Simulation summary

1. ZnZrNb2O8 (P2), interstitial H, in the growth that favours it most: r²SCAN with HSE06 band edges energy of defect formation with the Fermi level at the gap centre -0.12 eV